| Compound | System | Theory | Remark | Reaction energy without zero-point or thermal corrections [eV] | ΔG_rxn (200 °C, each gas at 1 bar) [eV] | ΔG_rxn (300 °C, each gas at 1 bar) [eV] | ΔG_rxn (400 °C, each gas at 1 bar) [eV] |
|---|---|---|---|---|---|---|---|
| reaction HfF4(g) + 2 Si2H6(g) → HfSi2(s) + 2 SiF2(g) + 6 H2(g) | - | RPBE//rev-vdW-DF2 | this method missed its lab check, putting depositions too far uphill | 2.85 | -0.06 | -0.60 | -1.15 |
| reaction Ru(cymene)(chd)(g) → Ru(s) + cymene(g) + C6H6(g) + H2(g) | chd: 1,3-cyclohexadiene, cymene: p-cymene | optB88-vdW//rev-vdW-DF2 | this method missed its lab check, putting depositions too far uphill | -1.01 | -2.74 | -3.05 | -3.36 |
| the reaction ZrCp2Cl2(g) + 5 SiHCl3(g) + 5 H2(g) → ZrSi2(s) + 3 SiCl4(g) + 5 C2H4(g) + 5 HCl(g) | - | rev-vdW-DF2 | this method missed its lab check, putting depositions too far uphill | 5.42 | 4.18 | 3.81 | 3.46 |
| the reaction MoCl5(g) + 13/6 SiH3CH3(g) → MoSi2(s) + 1/6 SiCl3CH3(g) + 2 CH4(g) + 9/2 HCl(g) | - | r2SCAN+rVV10//rev-vdW-DF2 | this method missed its lab check, putting depositions too far uphill | -2.04 | -3.81 | -4.19 | -4.56 |
| reaction Ir(CH2CHCH2)3(g) → Ir(s) + 3 CH2CCH2(g) + 3/2 H2(g) | - | RPBE//rev-vdW-DF2 | this method missed its lab check, putting depositions too far uphill | 2.78 | -0.44 | -1.00 | -1.55 |
| reaction Co(acac)2(g) + 3 HCHO(g) → Co(s) + 3 C2H2(g) + 7 CO(g) + 7 H2(g) | acac: acetylacetonate | rev-vdW-DF2 | this method missed its lab check, putting depositions too far uphill | 14.38 | 3.62 | 1.77 | -0.08 |
| the reaction Ti(CH3)Cl3(g) + 2 SiH3N(CH3)2(g) → TiSi2(s) + 2 CH3NCH2(g) + 2 H2(g) + CH4(g) + 3 HCl(g) | - | optB88-vdW//rev-vdW-DF2 | this method missed its lab check, putting depositions too far uphill | 4.42 | 1.25 | 0.66 | 0.08 |
| the reaction Pt(CH3)3Cp(g) + 2 HCHO(g) → Pt(s) + 4 C2H2(g) + 2 CO(g) + 5 H2(g) | - | r2SCAN+rVV10//rev-vdW-DF2 | this method missed its lab check, putting depositions too far uphill | 10.29 | 3.87 | 2.79 | 1.69 |
| reaction Ni(EtCp)2(g) + SiH3N(CH3)2(g) → NiSi(s) + 2 cyclo[C(CHCH3)CHCHCHCH](g) + CH3NCH2(g) + 3 H2(g) | - | r2SCAN+rVV10//rev-vdW-DF2 | this method missed its lab check, putting depositions too far uphill | 2.55 | -0.51 | -1.03 | -1.56 |
| reaction Hf(N(CH3)2)4(g) + SiH3N(CH3)2(g) → HfSi(s) + HN(CH3)2(g) + 4 CH3NCH2(g) + 3 H2(g) | - | optB88-vdW//rev-vdW-DF2 | this method missed its lab check, putting depositions too far uphill | 5.48 | 1.02 | 0.22 | -0.58 |
| net deposition reaction 5Ti(C6H6)2(g) + 6SiH3Cl(g) = Ti5Si3(s) + 10C6H6(g) + 3SiH2Cl2(g) + 6H2(g) | - | r2SCAN+rVV10//rev-vdW-DF2 | this method missed its lab check, putting depositions too far uphill | -6.32 | -10.97 | -11.91 | -12.86 |
| reaction W((CH3)3CN)2(N(CH3)2)2(g) + BH3(g) → W(s) + BH2N(CH3)2(g) + HN(CH3)2(g) + 3 C2H4(g) + 2 HCN(g) + 2 H2(g) | - | rev-vdW-DF2 | this method missed its lab check, putting depositions too far uphill | 5.48 | -0.21 | -1.25 | -2.28 |
| the reaction 116/5 Ti5Si3(s) + Ti(CH3CH(CH3)O)4(g) → 87/5 Ti5Si4(s) + 14 TiH2(s) + 12 TiC(s) + 4 TiO(s) | - | optB88-vdW//rev-vdW-DF2 | this method missed its lab check, putting depositions too far uphill | -32.21 | -30.71 | -29.92 | -29.10 |
| reaction 3 Ni(EtCp)2(g) + 11/2 AlCl3(g) → Ni3Al(s) + 9/2 AlCl(g) + 21 C2H2(g) + 12 HCl(g) | - | rev-vdW-DF2 | this method missed its lab check, putting depositions too far uphill | 65.73 | 40.99 | 36.52 | 32.02 |
| reaction 3 Mo((CH3)3CN)2(N(CH3)2)2(g) + SiHCl3(g) → Mo3Si(s) + 6 CH3C(CH2)CH3(g) + 6 CH3NCH2(g) + 5 H2(g) + 3 N2(g) + 3 HCl(g) | - | optB88-vdW//rev-vdW-DF2 | this method missed its lab check, putting depositions too far uphill | 13.47 | -2.17 | -4.95 | -7.74 |
| reaction Ni(Me-amd)2(g) + 4 NH3(g) → Ni(s) + 8 HCN(g) + 11 H2(g) | Me-amd: N,N'-dimethylacetamidinate | RPBE//rev-vdW-DF2 | this method missed its lab check, putting depositions too far uphill | 13.51 | 1.73 | -0.15 | -2.06 |
| reaction MoCp2Cl2(g) + 6 H2(g) → Mo(s) + 5 C2H4(g) + 2 HCl(g) | - | r2SCAN+rVV10//rev-vdW-DF2 | this method missed its lab check, putting depositions too far uphill | 0.92 | 0.53 | 0.32 | 0.13 |
| reaction 1/2 [Cu(Me-amd)]2(g) + 1/2 B2H6(g) → Cu(s) + BH2N(C(CH3)(NCH3))(CH3)(g) + 1/2 H2(g) | Me-amd: N,N'-dimethylacetamidinate | optB88-vdW//rev-vdW-DF2 | this method missed its lab check, putting depositions too far uphill | -1.06 | -1.50 | -1.58 | -1.66 |
| reaction Rh(hfac)(CO)2(g) + 1/4 CH3OH(g) → Rh(s) + Hhfac(g) + 9/4 CO(g) | Hhfac: hexafluoroacetylacetone (enol), hfac: hexafluoroacetylacetonate | RPBE//rev-vdW-DF2 | this method missed its lab check, putting depositions too far uphill | 1.59 | 0.01 | -0.28 | -0.57 |
| reaction 1/7 Mo5Si3(s) + SiH4(g) → 5/7 MoSi2(s) + 2 H2(g) | - | rev-vdW-DF2 | not checked against measurements | -0.77 | -1.26 | -1.35 | -1.44 |
| reaction Ti(CH3CH(CH3)O)4(g) + 1/2 [AlI3]2(g) + 3/2 H2(g) → TiAl(s) + 2 CH3CH(CH3)OH(g) + 2 CH3C(CH3)O(g) + 3 HI(g) | - | optB88-vdW//rev-vdW-DF2 | this method missed its lab check, putting depositions too far uphill | 8.70 | 5.31 | 4.66 | 4.03 |
| the reaction Cu(hfac)(cod)(g) + 3/2 [Al(N(CH3)2)3]2(g) + 7/2 H2(g) → CuAl2(s) + Al(N(CH3)2)2(hfac)(g) + cod(g) + 7 HN(CH3)2(g) | cod: 1,5-cyclooctadiene, hfac: hexafluoroacetylacetonate | optB88-vdW//rev-vdW-DF2 | this method missed its lab check, putting depositions too far uphill | 2.98 | 0.26 | -0.40 | -1.04 |
| reaction 2 Ni(iPr-amd)2(g) + 7/2 [AlCl3]2(g) + 13/2 H2(g) → Ni2Al3(s) + 4 Al(iPr-amd)Cl2(g) + 13 HCl(g) | iPr-amd: N,N'-diisopropylacetamidinate | r2SCAN+rVV10//rev-vdW-DF2 | this method missed its lab check, putting depositions too far uphill | 5.12 | 1.29 | 0.51 | -0.27 |
| reaction Ti(CH3)2Cp2(g) + SiH4(g) → TiSi(s) + 16/7 CpH(g) + 2 H2(g) + 4/7 CH4(g) | - | r2SCAN+rVV10//rev-vdW-DF2 | this method missed its lab check, putting depositions too far uphill | 0.89 | -1.04 | -1.41 | -1.78 |